r²SCAN predicts that PtRb<sub>2</sub>F<sub>4</sub> (P4/mmm) has a 4p orbital population per Rb atom (occupied states) of 6.0, a DOS-weighted average of E − E<sub>VBM</sub> over occupied Rb 4p states of -9.84 eV, a 5d orbital population per Pt atom (occupied states) of 8.3, a DOS-weighted average of E − E<sub>VBM</sub> over occupied Pt 5d states of -1.66 eV, a 2p orbital population per F atom (occupied states) of 5.7 and a DOS-weighted average of E − E<sub>VBM</sub> over occupied F 2p states of -4.53 eV.